Computed values

compound  symmetry  system  functional  remark  E_surf [J/m²]
trigonal Co3 Hf1 Zr2  P-3m1  (10-10)-oriented surface, 3.8 Å thick  HSE  doubtful: it includes the strain energy of another functional's geometry  2.41
CaSnO3  Pnma  (100) surface, 11.4 Å film  HSE  -  1.36
cubic zinc peroxide (ZnO2)  Pa-3  (001)-oriented surface, 7.3 Å thick  TM  doubtful: it includes the strain energy of another functional's geometry  0.89
monoclinic In3 Mg8  C2/m  (100)-oriented surface, 4.8 Å thick  TM  doubtful: it includes the strain energy of another functional's geometry  0.93
Hf4ZrCo5  P4/mmm  (110) surface, 4.4 Å film  GGA-PBEsol  -  1.74
rhombohedral Al4 As4 In1 Sb1  R3m  (11-20)-oriented surface, 4.1 Å thick  SG4  doubtful: it includes the strain energy of another functional's geometry  0.55
tetragonal C5 Hf4 Ti1  I4/m  (100)-oriented surface, 3.6 Å thick  GGA-PBEsol  -  2.77
monoclinic C1 Ge4 Si5  Cm  (010)-oriented surface, 7.5 Å thick  LDA  doubtful: it includes the strain energy of another functional's geometry  1.23
tetragonal Al2 Ca1 Pt1 Zn1  I4mm  (100)-oriented surface, 10.3 Å thick  r²SCAN  -  1.25
tetragonal La1 Pt2 Zn4  P4_2/mnm  (100)-oriented surface, 11.3 Å thick  TM  doubtful: it includes the strain energy of another functional's geometry  1.86
tetragonal B1 C1 Pd1 Y1  P4/nmm  (100)-oriented surface, 7.4 Å thick  r²SCAN  -  1.85
ScPtNiGa  P63mc  (10-10) surface, 7.2 Å film  GGA-PBEsol  -  2.08
cubic In1 Ni1 Ru1 Zr1  F-43m  (110)-oriented surface, 4.5 Å thick  HSE12s  doubtful: it includes the strain energy of another functional's geometry  1.58
tetragonal Cd1 Pb4 S5  I4/m  (100)-oriented surface, 9.2 Å thick  HISS  doubtful: it includes the strain energy of another functional's geometry  0.32
rhombohedral Mg1 Pb1 S2  R-3m  (11-20)-oriented surface, 5.8 Å thick  GGA-PBEsol  -  0.74
Ti4AlSiC2  P-6m2  (11-20) surface, 4.5 Å film  GGA-PBEsol  -  2.68
trigonal Br6 Hg1 Rb1 Sc1  P312  (11-20)-oriented surface, 3.5 Å thick  r²SCAN  -  0.11
tetragonal Hf5 Mn1 Rh4  P4/mmm  (110)-oriented surface, 9.0 Å thick  HSEsol  doubtful: it includes the strain energy of another functional's geometry  1.48
full-Heusler ZrNi2Ga  -  (110)-oriented surface, 10.7 Å thick  LDA (VWN)  doubtful: it includes the strain energy of another functional's geometry  1.90
tetragonal Fe1 Ga2 Ir3  P4/mmm  (101)-oriented surface, 11.4 Å thick  PET-OMat-S (machine-learned potential)  -  2.09
La3RuIn  P63/mmc  (10-10) surface, 6.5 Å film  PET-OMat-S (machine-learned potential)  -  0.44
Ru2Rh3Pt4  C2/m  (100) surface, 16.4 Å film  r²SCAN  -  2.91
hexagonal Ru2 Sn3 Ti3  P-62m  (10-10)-oriented surface, 18.8 Å thick  HSE  doubtful: it includes the strain energy of another functional's geometry  1.82
tetragonal H1 N1 Sr1  I4mm  (110)-oriented surface, 10.6 Å thick  PET-MAD-S 1.6+D3(BJ) (machine-learned potential)  -  0.34